First-principles data

r2SCAN+rVV10 gives the TiN/o-ZrO₂/TiN stack in short circuit ((001)-oriented Pca2_1 film, Ti-terminated (111) electrodes) (8 cation planes thick, rock-salt TiN strained to fit the film, abrupt single-domain model, polarization counted from cubic fluorite, with 1/2 O removed and 1/2 F added for each outermost cation at its top interface, at the top electrode) (remark: this method missed its lab check; a band edge is near the Fermi level in r2SCAN+rVV10, so carriers may spill into the film; includes any change in the interface's bonding) an effective screening length of 0.008 Å.